Task: estimate the vdW-DF3-opt2 result for Sb_Hg (site 1 of 2) in rhombohedral MgHg2Zn2Te5 in R3m (substitution level 1/8) (remark: doubtful: it includes the strain energy of another functional's geometry).
Answer: substitution energy 1.48 eV

Q: What does BEEF-vdW give for Bi_Sn (site 1 of 3) in orthorhombic Ba2CuZn3Sn4 in C222 (substitution level 1/12) (remark: doubtful: it includes the strain energy of another functional's geometry)?
A: The substitution energy is 0.10 eV.

Q: What does HSE give for Br_S (site 5 of 5) in trigonal Cd4Zn4S5Te3 in P3m1 (substitution level 1/15) (remark: doubtful: it includes the strain energy of another functional's geometry)?
A: The substitution energy is 0.88 eV.

Task: estimate the HSE06+D3(BJ) result for Bi_Te (site 2 of 2) in monoclinic Mo2SSe2Te in Cm (substitution level 1/4).
Answer: substitution energy 1.58 eV

Q: What does GGA-PBEsol give for Pb substituting for Sb in Sr2PtNSb in P4/mmm (1 in 6)?
A: The substitution energy is 0.98 eV.

Task: estimate the r²SCAN result for a vanadium dopant on a Ta site (site 2 of 2) in hexagonal CaTa4O11 in P6_322 (substitution level 1/8).
Answer: substitution energy 2.77 eV

Q: What does r²SCAN give for Si substituting for Pt (4-fold site) in Pd3Pt2NiGe3 in Pm (1 in 8)?
A: The substitution energy is 2.28 eV.

Q: What does PET-OMat-S (machine-learned potential) give for Y substituting for Sc in ScIn3S6 in P21/m (1 in 4)?
A: The substitution energy is -0.91 eV.

Task: estimate the WC result for Sb_Si (next to 1 Ge and 3 Si) in monoclinic Si2GeSn in P2/m (substitution level 1/16) (remark: doubtful: it includes the strain energy of another functional's geometry).
Answer: substitution energy 0.33 eV

Task: estimate the MS0 result for Hf_Zr (site 1 of 2) in trigonal Zr2NbMo3N6 in P312 (substitution level 1/6) (remark: doubtful: it includes the strain energy of another functional's geometry).
Answer: substitution energy -0.10 eV

Q: What does r²SCAN give for Co substituting for Al in Sc6Al2CN in I4/mmm (1 in 6)?
A: The substitution energy is 2.13 eV.

Task: estimate the GGA-PBEsol result for Cr_V in monoclinic MgV2P2O10 in C2/m (substitution level 1/6).
Answer: substitution energy 2.01 eV

Task: estimate the HSE result for Ba_Ca (next to 5 Ca, 8 Mg and 1 Sc) in tetragonal Ca3Mg4Sc in P4/mmm (substitution level 1/12) (remark: doubtful: it includes the strain energy of another functional's geometry).
Answer: substitution energy 0.24 eV

Task: estimate the rVV10 result for P_S (next to 3 Ca and 3 Sb) in rhombohedral Ca3Sb2S4Te2 in R-3m (substitution level 1/16).
Answer: substitution energy 2.16 eV

Task: estimate the GGA-PBEsol result for Co_Fe in tetragonal CaRuFeSi2 in I-4m2 (substitution level 1/5).
Answer: substitution energy -0.48 eV

Q: What does LDA give for Si substituting for Ga (next to 1 As and 3 Sb) in InGa3As3Sb in P3m1 (1 in 12) (remark: doubtful: it includes the strain energy of another functional's geometry)?
A: The substitution energy is 1.00 eV.